{"formula": "rhombohedral Cu2 Si1 Sr1", "sg": "R-3m, rhombohedral", "xc": "r2SCAN", "phonon-limited resistivity at 300 K along the best direction [μΩ cm]": 10.64, "ratio of the highest to the lowest resistivity by direction": 3.60, "phonon-limited resistivity at 77 K by Ziman's formula in r2SCAN [μΩ cm]": 2.44, "rise of the phonon-limited resistivity with temperature at 300 K in r2SCAN [% per K]": 0.359, "Drude lifetime of the electrons at 300 K in r2SCAN [fs]": 13.3, "plasma energy in r2SCAN [eV]": 5.13}
{"formula": "tetragonal K1 P2 Rh2", "sg": "I4/mmm, tetragonal", "xc": "PBEsol", "phonon-limited resistivity at 300 K along the best direction [μΩ cm]": 13.70, "ratio of the highest to the lowest resistivity by direction": 10.73, "phonon-limited resistivity at 77 K by Ziman's formula [μΩ cm]": 2.40, "rise of the phonon-limited resistivity with temperature at 300 K [% per K]": 0.39, "Drude lifetime of the electrons at 300 K [fs]": 20.3, "plasma energy in PBEsol [eV]": 3.50}
{"formula": "tetragonal Be2 Cu1 Ir1", "sg": "P4/mmm, tetragonal", "xc": "PBEsol", "phonon-limited resistivity at 300 K along the best direction [μΩ cm]": 6.35, "ratio of the highest to the lowest resistivity by direction": 1.29, "phonon-limited resistivity at 77 K by Ziman's formula [μΩ cm]": 0.85, "rise of the phonon-limited resistivity with temperature at 300 K [% per K]": 0.419, "Drude lifetime of the electrons at 300 K [fs]": 17.9, "plasma energy in PBEsol [eV]": 6.31}
{"formula": "orthorhombic B4 Fe1 Mn2", "sg": "Immm, orthorhombic", "xc": "PBEsol", "phonon-limited resistivity at 300 K along the best direction [μΩ cm]": 56.63, "mean spin polarisation of a current that phonons alone scatter [%]": 45, "size of the mean spin polarisation of a current that phonons alone scatter [%]": 45, "largest spin polarisation along any direction of a current that phonons alone scatter [%]": 54}
{"formula": "YbRu2As2", "sg": "I4/mmm", "xc": "PBEsol", "phonon-limited resistivity at 300 K along the best direction [μΩ cm]": 11.48, "ratio of the highest to the lowest resistivity by direction": 2.04, "phonon-limited resistivity at 77 K by Ziman's formula [μΩ cm]": 2.96, "rise of the phonon-limited resistivity with temperature at 300 K [% per K]": 0.36, "Drude lifetime of the electrons at 300 K [fs]": 22.7, "plasma energy in PBEsol [eV]": 3.52}
{"formula": "hexagonal In5 La3 Pd1", "sg": "P-62m, hexagonal", "xc": "PBEsol", "phonon-limited resistivity at 300 K along the best direction [μΩ cm]": 62.96, "ratio of the highest to the lowest resistivity by direction": 1.06, "phonon-limited resistivity at 77 K by Ziman's formula [μΩ cm]": 12.88, "rise of the phonon-limited resistivity with temperature at 300 K [% per K]": 0.347, "Drude lifetime of the electrons at 300 K [fs]": 17.8, "plasma energy in PBEsol [eV]": 2.05}
{"formula": "Sr2Ga2I", "sg": "R-3m", "xc": "PBEsol", "phonon-limited resistivity at 300 K along the best direction [μΩ cm]": 63.35, "ratio of the highest to the lowest resistivity by direction": 2.29, "phonon-limited resistivity at 77 K by Ziman's formula [μΩ cm]": 15.71, "rise of the phonon-limited resistivity with temperature at 300 K [% per K]": 0.35, "Drude lifetime of the electrons at 300 K [fs]": 13.3, "plasma energy in PBEsol [eV]": 2.17}
{"formula": "LiMg3In2", "sg": "P4/mmm", "xc": "PBEsol", "phonon-limited resistivity at 300 K along the best direction [μΩ cm]": 6.32, "ratio of the highest to the lowest resistivity by direction": 1.78, "phonon-limited resistivity at 77 K by Ziman's formula [μΩ cm]": 1.32, "rise of the phonon-limited resistivity with temperature at 300 K [% per K]": 0.36, "Drude lifetime of the electrons at 300 K [fs]": 12.1, "plasma energy in PBEsol [eV]": 7.39}